RbHg2 [Imma] by r2SCAN meta-GGA => bulk modulus K 14 GPa
intermetallic Mg₂PdPt [Cmmm] by r2SCAN meta-GGA => bulk modulus K 122 GPa
intermetallic YMgPt₂Al₂ [P3̄m1] by r2SCAN meta-GGA => bulk modulus K 110 GPa
MgB4O7 [Cmcm] by r2SCAN meta-GGA => bulk modulus K 221 GPa
La₂MgMoO₆ (lanthanum magnesium molybdenum oxide) [P1̄] by r2SCAN+U => bulk modulus K 152 GPa
Tl2MgGeSe4 [I-42m] by r2SCAN+rVV10 => bulk modulus K 32 GPa
intermetallic LaMgIn₅ [P4/mmm] by r2SCAN meta-GGA => bulk modulus K 47 GPa
intermetallic SrLaGa₂ [P2₁/m] by r2SCAN meta-GGA => bulk modulus K 40 GPa
intermetallic TiNbCo₂ [P4/mmm] by r2SCAN meta-GGA => bulk modulus K 179 GPa
intermetallic Mg₂Co₂Al [Immm] by r2SCAN meta-GGA => bulk modulus K 84 GPa
Sr2AuIn2 [C2/m] by r2SCAN meta-GGA => bulk modulus K 41 GPa
Ca₂SnTe₃ (calcium tin telluride) [Immm] by r2SCAN+rVV10 => bulk modulus K 43 GPa